{"formula": "(001)-oriented Mg1 Zn2 surface", "sg": "C2/c", "case": "12.1 Å film", "xc": "LDA", "near-Fermi-level density of states (DOS, window half-width ≈ 0.2 eV) [states/eV per atom]": 0.276}
{"formula": "(110)-oriented Mg2 Rh1 surface", "sg": "I4/mmm", "case": "11.2 Å film", "xc": "PBEsol", "remark": "doubtful", "near-Fermi-level density of states (DOS, window half-width ≈ 0.2 eV) [states/eV per atom]": 0.462}
{"formula": "YIrZn", "sg": "Cmcm", "xc": "r2SCAN+SOC", "near-Fermi-level density of states (DOS, window half-width ≈ 0.2 eV) [states/eV per atom]": 0.465}
{"formula": "La3InSn3", "sg": "C2/m", "case": "(100) surface, 11.4 Å film", "xc": "HSE06", "near-Fermi-level density of states (DOS, window half-width ≈ 0.2 eV) [states/eV per atom]": 0.586}
{"formula": "Ta4WC5", "case": "(100) film, about 14 Å thick ({211} on the underlying cubic axes), with V for the outermost Ta", "xc": "r2SCAN", "near-Fermi-level density of states (DOS, window half-width ≈ 0.2 eV) [states/eV per atom]": 0.327, "spin polarization ratio near the Fermi energy [%]": 8.69, "maximum local spin moment [μ_B]": 1.052}
{"formula": "(100)-oriented Si2 Ta2 V1 surface", "sg": "P4/mbm", "case": "12.9 Å film", "xc": "PBEsol", "near-Fermi-level density of states (DOS, window half-width ≈ 0.2 eV) [states/eV per atom]": 0.672}
{"formula": "TbHg", "sg": "Pm-3m", "xc": "SCAN+rVV10", "near-Fermi-level density of states (DOS, window half-width ≈ 0.2 eV) [states/eV per atom]": 5.037, "average Fermi velocity [10⁵ m/s]": 0.771, "spin polarization ratio near the Fermi energy [%]": -74.39, "maximum local spin moment [μ_B]": 6.078}
{"formula": "(101)-oriented Al3 Fe2 Mn1 surface", "sg": "P4/mmm", "case": "10.8 Å film", "xc": "PBEsol", "near-Fermi-level density of states (DOS, window half-width ≈ 0.2 eV) [states/eV per atom]": 0.770, "maximum local spin moment [μ_B]": 2.576}
{"formula": "(100)-oriented Ta2 Ti1 W8 surface", "sg": "C2/m", "case": "15.6 Å film", "xc": "LDA", "near-Fermi-level density of states (DOS, window half-width ≈ 0.2 eV) [states/eV per atom]": 0.739}
{"formula": "(110)-oriented La4 Pd2 Sn5 surface", "sg": "C2/m", "case": "12.9 Å film", "xc": "r2SCAN", "near-Fermi-level density of states (DOS, window half-width ≈ 0.2 eV) [states/eV per atom]": 0.624}
{"formula": "(10-10)-oriented Ga5 Ir1 Sc3 surface", "sg": "P-62m", "case": "22.8 Å film", "xc": "r2SCAN", "near-Fermi-level density of states (DOS, window half-width ≈ 0.2 eV) [states/eV per atom]": 0.433}
{"formula": "Mo2 Ru3 W1", "sg": "P-6m2", "xc": "HSE06", "near-Fermi-level density of states (DOS, window half-width ≈ 0.2 eV) [states/eV per atom]": 0.636}
{"formula": "(101)-oriented scandium monogermanide surface", "sg": "I41/amd", "case": "7.6 Å film", "xc": "HSE06", "near-Fermi-level density of states (DOS, window half-width ≈ 0.2 eV) [states/eV per atom]": 0.426}
{"formula": "Ag2 S3 Sb1", "sg": "Imm2", "xc": "HSE06", "remark": "doubtful: the cell's symmetry or starting geometry may have kept it from a lower structure", "near-Fermi-level density of states (DOS, window half-width ≈ 0.2 eV) [states/eV per atom]": 0.088}
{"formula": "(110)-oriented Al3 Mn2 Ni1 surface", "sg": "P4/mmm", "case": "7.8 Å film", "xc": "HISS", "near-Fermi-level density of states (DOS, window half-width ≈ 0.2 eV) [states/eV per atom]": 0.294, "spin polarization ratio near the Fermi energy [%]": -13.03, "maximum local spin moment [μ_B]": 4.235}
{"formula": "Ag1 Ni1 Zn4", "case": "(100) film, about 13 Å thick ({001} on the underlying tetragonal axes), with Cu for the outermost Zn", "xc": "HSE06", "near-Fermi-level density of states (DOS, window half-width ≈ 0.2 eV) [states/eV per atom]": 0.284}
{"formula": "Ti2VSi2Ge", "sg": "Cmmm", "case": "(100) surface, 10.6 Å film", "xc": "optPBE-vdW", "near-Fermi-level density of states (DOS, window half-width ≈ 0.2 eV) [states/eV per atom]": 0.673}
{"formula": "(11-20)-oriented Ag2 Al1 Cu4 surface", "sg": "R3m", "case": "5.5 Å film", "xc": "r2SCAN+D3(BJ)-ATM", "remark": "doubtful", "near-Fermi-level density of states (DOS, window half-width ≈ 0.2 eV) [states/eV per atom]": 0.367}
{"formula": "Ag1 Sb1 Se3", "sg": "C2/m", "xc": "LDA", "near-Fermi-level density of states (DOS, window half-width ≈ 0.2 eV) [states/eV per atom]": 0.532}
{"formula": "ZrIn3", "case": "(100) film, about 11 Å thick, with Pb for the outermost In", "xc": "HSE06", "near-Fermi-level density of states (DOS, window half-width ≈ 0.2 eV) [states/eV per atom]": 0.422}
{"formula": "(010)-oriented In1 O6 Re1 Sr2 surface", "sg": "P21/c", "case": "8.6 Å film", "xc": "PBEsol", "near-Fermi-level density of states (DOS, window half-width ≈ 0.2 eV) [states/eV per atom]": 0.307, "spin polarization ratio near the Fermi energy [%]": 88.86, "maximum local spin moment [μ_B]": 1.215}
{"formula": "MoPt3Cu2", "sg": "P4/mmm", "case": "(101) surface, 10.7 Å film", "xc": "optB88-vdW", "near-Fermi-level density of states (DOS, window half-width ≈ 0.2 eV) [states/eV per atom]": 0.675}
{"formula": "(10-10)-oriented Ag1 In1 Pd2 Sc4 surface", "sg": "R-3m", "case": "6.8 Å film", "xc": "PBEsol", "near-Fermi-level density of states (DOS, window half-width ≈ 0.2 eV) [states/eV per atom]": 0.752}
{"formula": "(110)-oriented Ag2 W5 surface", "sg": "C2/m", "case": "4.4 Å film", "xc": "r2SCAN+SOC", "near-Fermi-level density of states (DOS, window half-width ≈ 0.2 eV) [states/eV per atom]": 0.865}
{"formula": "(100)-oriented Al1 Ga3 La1 surface", "sg": "I4mm", "case": "4.5 Å film", "xc": "HSEsol", "remark": "doubtful", "near-Fermi-level density of states (DOS, window half-width ≈ 0.2 eV) [states/eV per atom]": 0.614}
{"formula": "(10-10)-oriented Al1 Fe3 Y2 surface", "sg": "P63/mmc", "case": "4.5 Å film", "xc": "PBEsol", "near-Fermi-level density of states (DOS, window half-width ≈ 0.2 eV) [states/eV per atom]": 0.892, "spin polarization ratio near the Fermi energy [%]": -42.16, "maximum local spin moment [μ_B]": 2.233}
{"formula": "(101)-oriented Ni2 Si2 Sr1 surface", "sg": "I4/mmm", "case": "11.2 Å film", "xc": "PBEsol", "near-Fermi-level density of states (DOS, window half-width ≈ 0.2 eV) [states/eV per atom]": 0.642}
{"formula": "(001)-oriented Au1 Ba1 Ga1 surface", "sg": "P213", "case": "10.4 Å film", "xc": "HISS", "near-Fermi-level density of states (DOS, window half-width ≈ 0.2 eV) [states/eV per atom]": 0.407}
{"formula": "(001)-oriented Mo1 Nb2 surface", "sg": "I4/mmm", "case": "14.6 Å film", "xc": "HSE06", "near-Fermi-level density of states (DOS, window half-width ≈ 0.2 eV) [states/eV per atom]": 0.584}
{"formula": "Hf2ZrTiTe8", "sg": "C2/m", "case": "sheet, 2 layers", "xc": "HSE06+D3(BJ)", "near-Fermi-level density of states (DOS, window half-width ≈ 0.2 eV) [states/eV per atom]": 0.162}
{"formula": "Mo4 Nb1", "case": "(010) film, about 9 Å thick ({110} on the underlying cubic axes), with W for the outermost Mo", "xc": "SG4", "near-Fermi-level density of states (DOS, window half-width ≈ 0.2 eV) [states/eV per atom]": 0.766}
{"formula": "Nb5AlSn2", "sg": "I4/mcm", "case": "(101) surface, 11.6 Å film", "xc": "HSE06", "near-Fermi-level density of states (DOS, window half-width ≈ 0.2 eV) [states/eV per atom]": 0.513}